Crystal  Symmetry  Functional  Remark  Result
MgLi2GeS2Se2  C2, #5  HSE06  doubtful  hole eff. mass (directional harmonic avg.) 0.732 mₑ
BaTi2O5  Pmmn  AM05+U  -  hole eff. mass (directional harmonic avg.) 2.085 mₑ
Zn2KBO3Br2  R32, #155  r²SCAN+D3(BJ)  -  hole eff. mass (directional harmonic avg.) 2.084 mₑ
BiBa2KO5  Immm, #71  r²SCAN+D3(BJ)  doubtful  hole eff. mass (directional harmonic avg.) 1.856 mₑ
Ag2GaAlO4  P-6m2  r²SCAN  doubtful: two programs disagree under PBEsol  hole eff. mass (directional harmonic avg.) 1.335 mₑ
NbTaNa2O6  Imm2, #44  SOGGA  doubtful  hole eff. mass (directional harmonic avg.) 1.623 mₑ
TiHfN2O  I4mm, #107  r²SCAN  doubtful  hole eff. mass (directional harmonic avg.) 0.556 mₑ
MgHgZn2Se4  P3m1  TASK  -  hole eff. mass (directional harmonic avg.) 0.426 mₑ
BaMg2SeS2  Immm  LDA  -  hole eff. mass (directional harmonic avg.) 0.416 mₑ
AlInCuLiSe4  I-4, #82  WC  -  hole eff. mass (directional harmonic avg.) 0.544 mₑ; highest Gamma-point phonon wavenumber of the calculated cell 402.8 1/cm; formation energy referenced to the I-4 phases of Cu2InAlSe4 and Li2InAlSe4 7.402 meV/atom
RhKO2  R3m, #160  r²SCAN  -  hole eff. mass (directional harmonic avg.) 4.980 mₑ
Mg4SrO5  C2/m, #12  r²SCAN  -  hole eff. mass (directional harmonic avg.) 1.000 mₑ; highest Gamma-point phonon wavenumber of the calculated cell 622.0 1/cm